Simulation summary

formula  symmetry  case  method  remark  result
cubic Al1 Cu1  Pm-3m  -  LDA  without LO-TO splitting  highest zone-center phonon frequency 258 cm⁻¹
rock-salt ZrN  Fm-3m  +4.5% shear strain between [001] and [110]  HISS  -  lowest optical phonon at the zone centre (negative if imaginary) 518.0 cm⁻¹
rhombohedral Cu2 In4 Ni1  R-3m  in the unit cell of NiAu2In4  HSE  -  computed band gap 0.00 eV
cubic copper(I) tetracyanoborate  P-43m  uniaxial [001] strain of -4.5%  r²SCAN  -  static dielectric constant 3.3